| compound | symmetry | system | functional | remark | result |
|---|---|---|---|---|---|
| aqueous [Cd(CH2N5)(H2O)5]⁺ | - | distorted octahedral, singlet, ligand bound by 1 ring N; ligand, in any protonation state: 5-aminotetrazolate | B3LYP-D4/C-PCM with no outer waters | - | O-H bond length of the most positive H 0.972 Å; zero-point energy 457.3 kJ/mol; coordination number of Cd 6 |
| In-Ga-Zn oxide (amorphous, 2:1:2 metal atomic ratio) | - | O atom (bonded to 2 In and 1 Ga; to 2 In, 1 Ga and 1 Zn without the defect; 1.70 Å from the defect) at interstitial H (charge +1; as a hydroxyl; nearest metals Ga at 2.3 Å, Ga at 2.5 Å, Zn at 2.7 Å, Ga at 3.3 Å and In at 3.3 Å) | r²SCAN | not checked against measurements; a learned potential made the glass; includes a lasting rearrangement of the glass; without the cell's charged background, about 0.2 eV higher per unit of positive charge; with the core hole its sign may differ | initial-state O 1s binding-energy shift (relative to its element's mean in the defect-free film) -0.04 eV; initial-state O 1s binding-energy shift (relative to the same atom without the defect) 0.36 eV |
| splitting of Mo(CO)₆* into Mo(CO)₅* and CO* on the tetragonal MoSi₂(112) surface with silicon as the outermost layer | - | - | r2SCAN+rVV10//rev-vdW-DF2 | the same calculation in rev-vdW-DF2 missed its lab check | activation barrier from the adsorbed reactant 0.76 eV; energy of the transition state relative to the gas-phase reactant 0.14 eV |
| In-Ga-Zn oxide (amorphous, 3:1:2 metal atomic ratio) | - | O atom (bonded to 4 In at 2.11 to 2.36 Å), sample 6, generated by quenching, no defect introduced | HSE06 on r2SCAN geometries | such values missed their lab check; a learned potential made the glass | quadrupole coupling C_Q of ¹⁷O 1.49 MHz |
| monoclinic HfO2(010) between W(110) electrodes | - | O atom (bonded to 2 Hf at 2.08 to 2.18 Å and 2 W at 2.18 to 2.22 Å; 1.7 Å into the monoclinic HfO2(010) from the electrode's outer plane) in a stack | LAK ΔSCF on r2SCAN geometries | atoms' shifts narrowly missed their lab check; one small model of the interface; the oxide's binding energies are probably too high | core-level O 1s binding energy (from the Fermi level, calibrated to one measured line) 531.15 eV |
| ligand-exchange equilibrium [CrO₂F₂(OH)]⁻ + HF ⇌ [CrO₂F₃]⁻ + H₂O in water | - | - | ωB97M-V/SMD//B3LYP-D4 with 12 explicit outer waters plus a DLPNO-CCSD(T) correction found without them | not checked against measurements, and ωB97M-V/SMD's mean absolute error on binding constants is 1.8 log units; a large T1 diagnostic | log10 of the equilibrium constant at 25 °C 0.2 |
| clean (110) facet of Mo | - | reaction triazole → C2H2N3* + H* (by C-H scission; triazole = 1,2,4-triazole), 10 Pa gas pressure, 1.12 nm² cell | transition-state theory on rev-vdW-DF2//r2SCAN+rVV10 | this method missed its lab check on sticking probabilities; with estimated vibrations | log10 of the rate constant of the reaction from the adsorbed state in s⁻¹ (250 °C) 6.2 |
| a-SiO₂ with a surface OH coverage of 4.1 per nm² | - | reaction O-H* + HfCpCl3 → O-Hf(C5H5)Cl2* + HCl (HfCpCl3 = trichloro(cyclopentadienyl)hafnium) at a full inhibitor layer of bis(dimethylamino)dimethylsilane (bound by SiMe2(NMe2)2 + H* → SiC4H12N* + C2H7N; 2.1 per nm²), less one molecule per cell,, 10 Pa gas pressure, 1.45 nm² cell | transition-state theory on r2SCAN+rVV10 | not checked against measurements; one patch of a glass that a learned potential made; the reference layer relaxed to a lower form; the slab has a lower form; with estimated vibrations | log10 of the net rate per site in s⁻¹, ignoring competing reactions (150 °C) -1.1; log10 of the net rate per site in s⁻¹, ignoring competing reactions (250 °C) -1.2; log10 of the net rate per site in s⁻¹, ignoring competing reactions (350 °C) -1.2 |
| Cu | Fm-3m | vacancy of Cu | r²SCAN | the same calculation in PBEsol missed its lab check | isotropic principal value of the elastic dipole (positive if it expands the crystal) -3.9 eV |
| SiI₂OC(CH₃)(CHC(CH₃)(O))* → acac* + SiI₂* on the Si-terminated IrSi(011) surface (b < a < c) | - | acac: acetylacetonate | harmonic transition-state theory on optB88-vdW//rev-vdW-DF2 | the same calculation in rev-vdW-DF2 missed its lab check on barriers | log10 of the forward rate constant in s⁻¹ (200 °C) 2.4; log10 of the forward rate constant in s⁻¹ (300 °C) 4.6; log10 of the forward rate constant in s⁻¹ (400 °C) 6.1; log10 of the backward rate constant in s⁻¹ (300 °C, per site at unit coverages) 7.3 |
| Si(001)-(2×1) surface terminated with hydrogen except at the reaction site | - | band of the symmetric Si-H stretch of SiH3 bonded to Si (one mode per cell) at the reacting site after the step Si2H6(g) → SiH3* + SiH3* (at neighbouring atoms of two dimers in one row (bare Si and bare Ge)), 2.4 nm² per periodic cell | rev-vdW-DF2 | not checked against measurements; the product may have lower forms | infrared intensity (per cell, field normal to the surface) 10 km/mol |
| (111) face of rhodium bearing a layer of surface-bound Me-amd | - | 1.01 nm² cell, Me-amd: N,N'-dimethylacetamidinate | rev-vdW-DF2 | - | work function (4.0 per nm²) 2.38 eV; mean Bader charge per adsorbate (4.0 per nm²) -0.41 e |
| Si–O scission by OH⁻(aq) at the Si(OH)₂-O linkage of the ring cluster Si(OH)₂O(SiH₂O)₂ representing strained SiO₂ | - | 3 added explicit waters, c(etchant) = 1 mol/L, associative path instead of the lowest path located | r2SCAN-D4/SMD//B3LYP-D4 | this method missed its lab check | Gibbs energy barrier at 25 °C (largest rise from the reactants or any minimum reached first) 65.3 kJ/mol |
| gaseous HfH(vinyl)3⁻ | - | doublet, rearranged, anion of: hydridotrivinylhafnium | ωB97X-D3(BJ) | - | Hirshfeld charge on the Hf atom 0.46 e; Hirshfeld spin population on the Hf atom 0.52 |
| H₂O + SiCl(OSiH₃)₃ → SiH₃(OH) + SiCl(OH)(OSiH₃)₂ (in water) | - | pure water as a continuum only, non-dissociated solutes at 1 mol/L | r2SCAN-D4/SMD//B3LYP-D4 | checked against only a few measurements | Gibbs energy of reaction at 25 °C 6.4 kJ/mol |
| gas-phase reaction Si(CH3)3(N(CH3)2) + Si(OCH3)(OSiH3)3 → Si(CH3)3(OCH3) + Si(OSiH3)3(N(CH3)2) | - | second reactant: a molecular model of a methoxy group; surface modeled: silica | transition-state theory with Eckart tunneling on r2SCAN-D4//ωB97X-D3(BJ) | not checked against measurements; part of the path wasn't followed, so the barrier may be higher | log10 of the rate constant in cm³ molecule⁻¹ s⁻¹ (100 °C, high-pressure limit) -30.4; log10 of the rate constant in cm³ molecule⁻¹ s⁻¹ (200 °C, high-pressure limit) -28.1; log10 of the rate constant in cm³ molecule⁻¹ s⁻¹ (300 °C, high-pressure limit) -26.5; log10 of the rate constant in cm³ molecule⁻¹ s⁻¹ (400 °C, high-pressure limit) -25.4 |
| In-Ga-Zn oxide (amorphous, 10:1:1 metal atomic ratio) | - | O atom (bonded to 4 In; 3.20 Å from the defect) at an O vacancy holding one H (charge +1; as H on metal; the missing O was bonded to 4 In; nearest metals In at 2.2 Å, In at 2.2 Å, In at 2.3 Å, In at 2.3 Å and In at 3.4 Å) | r²SCAN | such values missed their lab check; a learned potential made the glass | quadrupole coupling C_Q of ¹⁷O 1.88 MHz; field-gradient asymmetry η 0.63 |
| gas-phase ion-pair formation e⁻ + InCl(NEt2) → In(NEt2)⁺ + Cl⁻ + e⁻ | - | - | PBE0-D3(BJ)//ωB97X-D3(BJ) | not checked against measurements | thermochemical threshold energy at 0 K 5.63 eV |
| a single Cu adatom on Ru(0001) with Ga in a quarter of its top layer | - | - | RPBE | not checked against measurements; the added element's arrangement is assumed | hopping diffusion barrier in the easiest direction 0.304 eV |
| elementary step Si₂H₆* + Br* → SiH₃SiH₂* + HBr* on TiSi(210) with Si termination (b < c < a setting) | - | - | RPBE//rev-vdW-DF2 | not checked against measurements; an adsorbate has partly split | reaction energy (each species adsorbed separately) 0.93 eV |
| amorphous silicon nitride with excess silicon and 13 at.% incorporated H (SiN:H, simulated as Si₅₂N₅₆H₁₆) | - | reaction Si-Si + H2O → Si-OH + H-Si of one molecule with one Si-Si bond, reaction at one typical bond 2.58 Å long, with 3 N and 1 Si around the attacked silicon and 3 N and 1 Si around the outgoing one, whose remaining bonds lie 100°, 117° and 123° from the reacting bond | transition-state theory on r2SCAN+rVV10 | not checked against measurements; the glass is a bond-switching model; other bonds change too; the highest of 2 saddles; no tunnelling or back reaction | log10 of the prefactor in s⁻¹ (including the zero-point term, 900 °C) 13.9 |
| a single Ir adatom at a B step (with a triangular microfacet), with Mg in every second site of its edge, of Ir(111) | - | - | transition-state theory on PBEsol with r2SCAN+rVV10's prefactor | the same calculation in r2SCAN+rVV10 missed its lab check on barriers; the adatom is metastable, as it's lower once it enters or rearranges the surface; the added element's arrangement is assumed; the prefactor is assumed, and may be tenfold off | rate per path of descending the step by exchange (25 °C) 24000 s⁻¹; rate per path of descending the step by exchange (100 °C) 970000 s⁻¹; rate per path of descending the step by exchange (250 °C) 6.5e+07 s⁻¹; rate per path of descending the step by exchange (400 °C) 6.7e+08 s⁻¹ |
| In-Ga-Zn oxide (amorphous, 2:1:1 metal atomic ratio) | - | Ga atom (bonded to 5 O; 3.92 Å from the defect) at an O vacancy (charge +2; the missing O was bonded to 2 In, 1 Ga and 1 Zn; nearest metals Zn at 2.2 Å, Ga at 2.4 Å, In at 2.4 Å, In at 2.6 Å and Zn at 3.5 Å) | r²SCAN | such values missed their lab check; a learned potential made the glass | quadrupole coupling C_Q of ⁷¹Ga 11.5 MHz; field-gradient asymmetry η 0.17 |
| (112̄0) 180° domain wall in wurtzite InN | - | armchair IDB, ε_11 = ε_22 = +4% (3 = polar axis) | HSE06 on r2SCAN+rVV10 geometries | not checked against measurements; small changes of the gap are unreliable | calculated band gap (of a single domain, on the supercell's k-mesh) 0.50 eV; calculated band gap (with the walls, on the supercell's k-mesh) 0.51 eV; valence band edge relative to a single domain's 0.00 eV; conduction band edge relative to a single domain's 0.01 eV |
| hexagonal GaN | - | Ge_Ga-O_N complex, charge 0, Cs symmetry, local vibrational mode: the only one, in a phonon gap | r²SCAN | its lab check passed, but had no case like this | harmonic wavenumber 355 cm-1; harmonic wavenumber (¹⁸O in place of ¹⁶O at the defect's O) 352 cm-1 |
| a 4-atom Ti cluster on Ta(110) | - | lowest form found, unreacted with the surface | r2SCAN+rVV10 | this method missed its lab check | binding energy per atom against isolated adatoms (positive if bound) 0.26 eV; energy to detach one atom as an isolated adatom 0.40 eV; energy per atom relative to the bulk metal 0.00 eV; binding energy per atom against free atoms (positive if bound) 4.88 eV; energy to split into adsorbed clusters of 2 and 2 atoms 0.63 eV |
| CoI(CO)₂⁻(g) → CoI(CO)⁻(g) + CO(g) | - | - | ωB97M-V//ωB97X-D3(BJ) | not checked against measurements; unsure, as CCSD(T) disagrees; spin-contaminated | dissociation energy at 0 K 0.79 eV |
| a-In-Ga-O (cation ratio In:Ga = 1:2) | - | O atom (bonded to 3 Ga; 2.49 Å from the defect) at an O vacancy holding one H (charge +1; as H on metal; the missing O was bonded to 4 Ga; nearest metals Ga at 1.8 Å, Ga at 2.0 Å, Ga at 2.2 Å, Ga at 2.2 Å and Ga at 3.3 Å) | r²SCAN | such values missed their lab check; a learned potential made the glass | quadrupole coupling C_Q of ¹⁷O 6.29 MHz; field-gradient asymmetry η 0.06 |
| gas-phase reaction PbF3 → PbF2 + F | - | - | a collision-limit estimate on CCSD(T)//PBE0-D3(BJ) | not checked against measurements | log10 of an upper bound on the high-pressure rate constant in s⁻¹ (200 °C) 2.8; log10 of an upper bound on the high-pressure rate constant in s⁻¹ (300 °C) 5.1; log10 of an upper bound on the high-pressure rate constant in s⁻¹ (400 °C) 6.8 |
| beta-Ga₂O₃ | - | Cr_Ga defect, 0 charge state, spin-3/2, at the Ga site with 6 O neighbors at an average distance of 2.00 Å, near-Cs symmetry | PBEsol on HSE06 geometries | - | net spin on all the Cr atoms 2.77 electrons; net spin on all the Ga atoms 0.05 electrons; net spin on all the O atoms 0.17 electrons |
| monoclinic ZrO₂ | - | Os_Zr defect, net magnetization 0 μB (q = -2), 1 μB (q = -3), metastable geometry for q = -2 | r²SCAN | a lower electronic state was found; one charge is never the lowest (negative U); this method missed its lab check | transition level above valence band (-2/-3) 2.77 eV; transition level below conduction band (-2/-3) 1.39 eV |
| Dy-doped anatase TiO₂ with 1 Dy on the Ti sublattice and 1 H at interstitial sites per 8 f.u. | - | minimum-energy configuration among those examined, symmetry P1, at zero applied stress, ideal anatase axes ordered a ≤ b | r2SCAN+rVV10 | this method missed its lab check; the cell is polar, so this may be a frozen ferroelectric's response | soft-mode frequency along a 261 cm-1; soft-mode frequency along b 55 cm-1; soft-mode frequency along c 351 cm-1; soft-mode share of the ionic permittivity along a 0.12; soft-mode share of the ionic permittivity along b 0.23; soft-mode share of the ionic permittivity along c 0.42 |